Computed values

When atomic O on the N-terminated ε-TaN(10-11) surface (1.2 O atoms per nm², energetically preferred site) is calculated with rev-vdW-DF2, the height of O relative to the top atomic plane of the clean surface is 0.46 Å, the shortest O–Ta distance is 1.93 Å and the Bader charge on O is -1.11 e.
We ran rev-vdW-DF2 on O adsorbed on Si-terminated IrSi(011) (axes b < a < c, the most weakly bound atom of an adsorbed layer of 10.2 O atoms/nm² (8 per cell), with the others left on the surface, most stable site) (remark: the layer reconstructs the surface, and other reconstructions may be lower) and found that its height of O relative to the top atomic plane of the clean surface is 1.05 Å, its shortest O–Si distance is 1.69 Å, its minimum separation between this O and the remaining O adatoms is 2.60 Å and its Bader charge on O is -1.53 e.
When atomic O on the Si-terminated MnP-type RhSi(011) surface (axes b < a < c, the most weakly bound atom of an adsorbed layer of 10.1 O atoms/nm² (8 per cell), with the others left on the surface, most stable site) is calculated with rev-vdW-DF2 (remark: the layer reconstructs the surface, and other reconstructions may be lower; metastable, as a structure with a displaced host atom lies over 1 eV lower), the height of O relative to the top atomic plane of the clean surface is 0.31 Å, the shortest O–Si distance is 1.64 Å, the shortest O–Rh distance is 2.06 Å, the minimum separation between this O and the remaining O adatoms is 2.59 Å and the Bader charge on O is -1.25 e.